Task: estimate the DFT-r2SCAN result for an In atom (bonded to 6 O at 2.13 to 2.46 Å) in amorphous In-Zn oxide (In:Zn = 5:1) (defect-free, quenched sample 7) (remark: such values missed their lab check, which had only other elements; a learned potential made the glass).
Answer: C_Q(¹¹⁵In) 187 MHz and EFG asymmetry parameter η 0.51

Q: What does HSE06 on r2SCAN geometries give for an In atom (bonded to 5 O at 2.06 to 2.30 Å) in amorphous In2O3 (defect-free, quenched sample 5) (remark: such values missed their lab check, which had only other elements; a learned potential made the glass)?
A: The C_Q(¹¹⁵In) is 214 MHz.

Task: estimate the HSE06 on r2SCAN geometries result for an In atom (bonded to 6 O at 2.13 to 2.27 Å) in amorphous In-Zn oxide (In:Zn = 2:1) (defect-free, quenched sample 7) (remark: such values missed their lab check, which had only other elements; a learned potential made the glass).
Answer: C_Q(¹¹⁵In) 163 MHz

Task: estimate the DFT-r2SCAN result for an In atom (bonded to 5 O at 2.05 to 2.28 Å) in amorphous In-Ga oxide (In:Ga = 1:2) (defect-free, quenched sample 3) (remark: such values missed their lab check, which had only other elements; a learned potential made the glass).
Answer: C_Q(¹¹⁵In) -285 MHz and EFG asymmetry parameter η 0.63

Task: estimate the LAK on r2SCAN geometries result for an In atom (bonded to 6 O; 2.67 Å from the defect) at interstitial H (charge -1; as a hydroxyl; nearest metals Ga at 2.6 Å, In at 2.7 Å, In at 2.7 Å, In at 2.8 Å and Ga at 3.0 Å) in amorphous In-Ga oxide (In:Ga = 2:1) (remark: such values missed their lab check, which had only other elements; a learned potential made the glass; it may ionize in a larger cell; metals trap two of the electrons, and in HSE06 such forms are almost never as stable as charge +1).
Answer: C_Q(¹¹⁵In) -191 MHz

Q: What does LAK on r2SCAN geometries give for an In atom (with a share of the trapped electrons; neighbours O at 2.20, 2.25, 2.26, 2.27 and 2.38 Å; nearest metal Zn at 2.72 Å; 2.13 Å from the defect) at an O vacancy with one H 3.5 Å away (charge -1; as H on metal; the missing O was bonded to 1 In and 3 Zn; the metals nearest to the vacant site are Zn at 1.5 Å, Zn at 2.0 Å, Zn at 2.1 Å, In at 2.1 Å and In at 3.5 Å) in amorphous oxide of In and Zn in the atomic ratio 1:3 (remark: such values missed their lab check, which had only other elements; a learned potential made the glass; it may ionize in a larger cell; metals trap two of the electrons, and in HSE06 such forms are almost never as stable as charge +1; the sign means little, as η is near 1)?
A: The C_Q(¹¹⁵In) is 169 MHz and the EFG asymmetry parameter η is 0.97.

Task: estimate the HSE06 on r2SCAN geometries result for an In atom (bonded to 5 O; 3.20 Å from the defect) at an O vacancy holding one H (charge +1; as H on metal; the missing O was bonded to 5 Zn; nearest metals Zn at 1.9 Å, Zn at 2.0 Å, Zn at 2.1 Å, Zn at 2.4 Å and Zn at 2.5 Å) in amorphous oxide of In and Zn in the atomic ratio 1:2 (remark: such values missed their lab check, which had only other elements; a learned potential made the glass).
Answer: C_Q(¹¹⁵In) -170 MHz

Task: estimate the LAK on r2SCAN geometries result for an In atom (neighbours O at 2.00, 2.04, 2.08 and 2.12 Å; nearest metal Zn at 2.93 Å; 2.39 Å from the defect) at an O vacancy (charge +2; the missing O was bonded to 3 In and 1 Ga; nearest metals In at 2.4 Å, In at 2.4 Å, In at 2.5 Å, Ga at 2.6 Å and Ga at 2.6 Å) in amorphous In-Ga-Zn-O (In:Ga:Zn = 2:3:1) (remark: such values missed their lab check, which had only other elements; a learned potential made the glass; includes a lasting rearrangement of the glass).
Answer: C_Q(¹¹⁵In) 193 MHz and EFG asymmetry parameter η 0.56

Q: What does HSE06 on r2SCAN geometries give for an In atom (bonded to 6 O at 2.11 to 2.23 Å) in amorphous In-Ga-Zn oxide (In:Ga:Zn = 2:1:1) (defect-free, quenched sample 8) (remark: such values missed their lab check, which had only other elements; a learned potential made the glass; the sign means little, as η is near 1)?
A: The C_Q(¹¹⁵In) is -156 MHz.

Task: estimate the HSE06 on r2SCAN geometries result for an In atom (bonded to 5 O at 2.03 to 2.24 Å) in amorphous In-Ga-Zn-O (In:Ga:Zn = 5:1:3) (defect-free, quenched sample 6) (remark: such values missed their lab check, which had only other elements; a learned potential made the glass).
Answer: C_Q(¹¹⁵In) -341 MHz

Q: What does HSE06 on r2SCAN geometries give for an In atom (bonded to 5 O at 2.06 to 2.25 Å) in amorphous In-Ga-Zn-O (In:Ga:Zn = 10:1:1) (defect-free, quenched sample 6) (remark: such values missed their lab check, which had only other elements; a learned potential made the glass)?
A: The C_Q(¹¹⁵In) is -234 MHz.

Task: estimate the DFT-r2SCAN result for an In atom (bonded to 5 O at 2.10 to 2.19 Å) in amorphous In-Ga oxide (In:Ga = 3:1) (defect-free, quenched sample 6) (remark: such values missed their lab check, which had only other elements; a learned potential made the glass).
Answer: C_Q(¹¹⁵In) 272 MHz and EFG asymmetry parameter η 0.31

Task: estimate the LAK on r2SCAN geometries result for an In atom (neighbours O at 2.08, 2.08, 2.09 and 2.41 Å; H at 1.71 Å; nearest metal Zn at 2.84 Å; 1.71 Å from the defect) at an O vacancy with one H 3.3 Å away (charge -1; as H on metal; the missing O was bonded to 2 In and 2 Zn; the metals nearest to the vacant site are In at 1.6 Å, Zn at 1.8 Å, Zn at 2.0 Å, Zn at 2.3 Å and Zn at 3.6 Å) in amorphous In-Ga-Zn oxide (In:Ga:Zn = 5:1:6) (remark: such values missed their lab check, which had only other elements; a learned potential made the glass; it may ionize in a larger cell; metals trap two of the electrons, and in HSE06 such forms are almost never as stable as charge +1; the sign means little, as η is near 1).
Answer: C_Q(¹¹⁵In) -243 MHz and EFG asymmetry parameter η 0.93

Q: What does DFT-r2SCAN give for an In atom (bonded to 6 O at 2.11 to 2.24 Å) in amorphous In-Ga-Zn-O (In:Ga:Zn = 3:2:1) (defect-free, quenched sample 8) (remark: such values missed their lab check, which had only other elements; a learned potential made the glass)?
A: The C_Q(¹¹⁵In) is -96 MHz and the EFG asymmetry parameter η is 0.45.

Task: estimate the HSE06 on r2SCAN geometries result for an In atom (bonded to 6 O at 2.08 to 2.32 Å) in amorphous oxide of In and Zn in the atomic ratio 1:1 (defect-free, quenched sample 5) (remark: such values missed their lab check, which had only other elements; a learned potential made the glass).
Answer: C_Q(¹¹⁵In) -191 MHz

Q: What does HSE06 on r2SCAN geometries give for an In atom (bonded to 5 O; 3.69 Å from the defect) at an O vacancy with one H 4.0 Å away (charge -1; as H on metal; the missing O was bonded to 2 In and 2 Zn; the metals nearest to the vacant site are Ga at 1.6 Å, In at 1.6 Å, Zn at 2.1 Å, Ga at 3.2 Å and Zn at 3.4 Å) in amorphous In-Ga-Zn oxide (In:Ga:Zn = 3:1:1) (remark: such values missed their lab check, which had only other elements; a learned potential made the glass; it may ionize in a larger cell; metals trap two of the electrons, and in HSE06 such forms are almost never as stable as charge +1)?
A: The C_Q(¹¹⁵In) is -244 MHz.